(11-20)-oriented 3R-ZrCl2 surface, slab: large | the study of adsorption in HSE06+D4 (starting from r2SCAN's structures) | E_ads(H) from HSE06+D4 -0.93 eV